| compound | symmetry | theory | remark | E_form [eV/atom] | experimental value |
|---|---|---|---|---|---|
| Lu₂NiSn₃ | P6₃/mmc, No. 194 | PBE | - | -0.37 | - |
| Na2Zn2CSe | P4mm | r2SCAN | doubtful: it includes the strain energy of another functional's geometry | -0.13 | - |
| NaCu3O2 | R-3m | PBEsol | - | -0.64 | - |
| Ru₃Co₂Ni | Cmmm, No. 65 | PET-OMat-S (machine-learned potential) | - | 0.18 | - |
| Sr₂RuSnO₆ | P4/mbm, No. 127 | MACE-MPA-0 (machine-learned potential) | - | -2.13 | - |
| In2Au3Sb5 | R3m | RPBE | - | 0.03 | - |
| orthorhombic perovskite BaTiO₃ | - | PBEsol | - | -3.23 | BaTiO3 (P4mm): formation enthalpy = -1659.8 kJ/mol (298 K) |
| TaVN₂ | P6̄m2, No. 187 | PBEsol | - | -1.32 | - |
| VN | P6₃mc, No. 186 | PBE | doubtful | -0.83 | VN (Fm-3m): formation enthalpy = -220 kJ/mol |
| YZr₂Ni₃Al₃ | Ima2, No. 46 | LDA | doubtful: it includes the strain energy of another functional's geometry | -0.65 | - |
| Fe2CoNi | P2/m | PBE | - | 0.02 | - |
| MnFeNi₆ | P4/mmm, No. 123 | PBE | - | -0.11 | - |
| B20 RuGe | - | PBE | - | -0.26 | - |
| Au₃Li | Pm3̄m, No. 221 | PBEsol | - | -0.37 | - |
| PbCuTe₂ | P4/mmm, No. 123 | PBE | - | 0.05 | - |
| PbHgF3 | R3c | SevenNet-l3i5 (machine-learned potential) | - | -1.78 | - |